## Mg3 Pt2 Rh1 in P3̄m1, trigonal, V_Pt (q = 0) (site 2 of 3), 48-atom cell
HSE06 hybrid DFT results
DOS within ~0.4 eV of E_F: 0.193 states/eV per atom

## Cl4 Cu3 Li1 in I4̄2m, tetragonal
HSE06 hybrid DFT results
theoretical density: 3.468 g cm⁻³
average nearest-neighbor distance: 2.361 Å
lattice parameter a: 5.456 Å
unit-cell parameter c: 10.92 Å
average bond length from Cu to its 4 closest atoms: 2.359 Å

## Ba3 Mg2 Zn1 in P4/mmm, tetragonal, (101) facet, 11.7 Å film
DFT (PBEsol) results
surface formation energy: 0.54 J/m^2

## BaAuSn in P63/mmc, Pb substituting for Sn, 1 in 8
r2SCAN+SOC results
remark: doubtful: it includes the strain energy of another functional's geometry
substitution energy E_sub: 0.23 eV